{"compound": "CaNbSbO6", "space_group": "Cm", "method": "WC", "remark": "doubtful: it includes the strain energy of another functional's geometry", "formation energy referenced to the C2/m phases of CaNb2O6 and CaSb2O6 [meV/atom]": 21.35}